DFT results

## Ge4Se3S (space group P-1), Pt on Ge's site, an ordered alloy, on the 2i site with 1 S + 2 Se neighbours at a mean 2.53 Å
r²SCAN+rVV10 results
platinum Bader net charge at a total defect charge of +1: 0.02 e
platinum Bader net charge at a total defect charge of 0: -0.10 e
platinum Bader net charge at a total defect charge of -2: -0.30 e

## corundum-type gallium oxide, $\mathrm{Pt_{i}}$
r²SCAN results
platinum Bader net charge at a total defect charge of +3: 1.11 e
platinum Bader net charge at a total defect charge of +2: 0.77 e
platinum Bader net charge at a total defect charge of 0: -0.02 e

## HfZrO$_4$ (HZO) (space group P$\bar{1}$, no. 2), $\mathrm{Pt_{Hf}}$, atomically ordered alloy
r²SCAN results
platinum Bader net charge at a total defect charge of +2: 1.93 e
platinum Bader net charge at a total defect charge of +1: 1.82 e
platinum Bader net charge at a total defect charge of 0: 1.65 e
platinum Bader net charge at a total defect charge of -2: 0.90 e
platinum Bader net charge at a total defect charge of -4: 0.01 e